Computed values

1. Ir(111), with a quarter layer of O in fcc hollows (2×2), C atom (bonded to 3 H and Si; one of 2 alike) of intact adsorbed SiMe2(NMe2)2, coverage 0.98 per nm²: r²SCAN on r²SCAN+rVV10 geometries ground-state Bader charge of C -0.83 e, atoms-in-molecules (AIM) charge on C with the core vacancy present and its charge counted -1.42 e, adsorbate's uptake of Bader electrons in response to core ionisation (overstates the charge transfer) 0.45, spread of the C 1s initial-state shifts across like atoms (highest minus lowest) 0.07 eV
2. 4-atom Cu cluster on the bare m-HfO2(-111) surface, no chemical reaction with the support: rev-vdW-DF2 (remark: the same calculation in r2SCAN+rVV10 missed its lab check) energy of the heaped or upright form less the flat-lying form 0.11 eV
3. a-InGaZnO4 model prepared by cooling at 270 K/ps, O atom (bonded to 3 In and 1 Ga; 2.62 Å from the defect) at an O vacancy holding one H (charge +1; as H on metal; the missing O was bonded to 2 In and 2 Zn; nearest metals In at 1.9 Å, In at 2.4 Å, Zn at 2.8 Å, Zn at 2.8 Å and Zn at 3.0 Å): r2SCAN (remark: such values missed their lab check; a learned potential made the glass; the sign means little, as η is near 1) ¹⁷O QCC (C_Q) -2.53 MHz, electric-field-gradient (EFG) asymmetry η 0.90
4. HfZrO4 (Pc), interstitial S, an ordered alloy, in the lowest form on its migration path: PBEsol (remark: a rival form or path lies close; not checked against measurements) lowest principal value of the defect elastic dipole, q = +2, Fermi energy at the valence-band maximum (expansion positive) 4.5 eV, intermediate principal value of the force dipole tensor (elastic dipole, positive for dilation of the crystal) in the +2 charge state, E_F at the valence band top 17.4 eV, highest elastic dipole principal value for the defect with charge +2, Fermi level at the top of the valence band (expansion positive) 31.2 eV